DFT results

We ran PBE+D3(BJ) on W4S7Te (P3m1) (-1.5% uniaxial strain along [11-20]) and found that its average lateral strain is 0.238 %.

We ran PBEsol on GaAlO3 (R3c) (-1% uniaxial strain along [1-100]) and found that its average lateral strain is 0.280 %.

We ran PBE on Sn3Ge3As8 (R3) (-2% uniaxial strain along [0001]) and found that its average lateral strain is 0.548 %.

When CdI2-type hafnium disulphide (-2% uniaxial strain along [1-100]) is calculated with PBE+D3(BJ), the average lateral strain is 0.347 %.

We ran PBE+D3(BJ) on Mo2S3Se (P3m1) (-1% uniaxial strain along [0001]) and found that its average lateral strain is 0.046 %.

We ran PBEsol on CoNi3Ge2Si2 (P4mm) (+0.8% uniaxial strain along [001]) and found that its average lateral strain is -0.253 %.

When NbMoS4 (P-6m2) (-0.75% uniaxial strain along [11-20]) is calculated with PBE+D3(BJ), the average lateral strain is 0.138 %.

We ran PBEsol on FeAu7 (I4/mmm) (-1% uniaxial strain along [110]) and found that its average lateral strain is 0.459 %.

We ran PBE on Ti3SeS2 (P-6m2) (+0.5% uniaxial strain along [0001]) and found that its average lateral strain is -0.143 %.

We ran PBEsol on HfZr3O8 (P-4m2) (+2% uniaxial strain along [110]) and found that its average lateral strain is -0.367 %.

We ran PBEsol on GaAlSb2 (P3m1) (-1.5% uniaxial strain along [11-20]) and found that its average lateral strain is 0.356 %.

When La2FeScO6 (R-3) (-1.5% uniaxial strain along [0001]) is calculated with PBE (remark: doubtful: the run may have ended in a false, metastable or unconverged electronic or spin state), the average lateral strain is 0.437 %.

When zinc tantalate (P42/mnm) (-2.4% uniaxial strain along [110]) is calculated with PBE, the average lateral strain is 0.450 %.

When CdSiCS (P3m1) (-0.5% uniaxial strain along [0001]) is calculated with PBEsol, the average lateral strain is 0.111 %.

We ran r²SCAN on Y2OTe2 (P-6m2) (-1% uniaxial strain along [0001]) and found that its average lateral strain is 0.133 %.

When hexagonal-diamond Ge (P63/mmc) (+3% uniaxial strain along [11-20]) is calculated with PBE, the average lateral strain is -0.500 %.